formula; space group; functional; result
MnFe2PtPd2; P4mm; PBEsol; "density 11.76 g/cm³; mean distance to the nearest neighbour 2.647 Å; lattice constant a 2.713 Å; lattice constant c 11.02 Å; mean distance from the Pd site to its 12 nearest neighbours 2.672 Å"
Cu6AgAuZn4; I4/mmm; r2SCAN; "density 10.02 g/cm³; mean distance to the nearest neighbour 2.538 Å; lattice constant a 4.176 Å; lattice constant c 18.01 Å; mean distance from the Cu site to its first shell of neighbours 2.712 Å"